DFT results

DD-PBE0 on HSE06 geometries gives the tin-fluorine pair (Sn_{Ga}–F_{i}) in wurtzite GaN (charge +1, spin 1/2, about C1 symmetry, nucleus: Ga with 4 N at 1.95 to 1.96 Å, 2.68 Å from the atom with the most spin) a quadrupole coupling eQVzz/h of ⁶⁹Ga of -2.81 MHz and a net spin on the atom (in its Voronoi cell) of -0.001 electrons.